DFT results

Within r2SCAN meta-GGA, Sr6CdSn(BO3)6 in No. 148 is found to have an average volume per atom of 12.5 Å3/atom.
ScCo2 in No. 227 was studied in r2SCAN meta-GGA, where its interband imaginary permittivity ε″ at 0.5 eV equals 40, its interband imaginary permittivity ε″ at 0.75 eV equals 45, its interband imaginary permittivity ε″ at 1 eV equals 59, its interband imaginary permittivity ε″ at 1.25 eV equals 49, its interband imaginary permittivity ε″ at 1.5 eV equals 36 and its interband imaginary permittivity ε″ at 2 eV equals 21.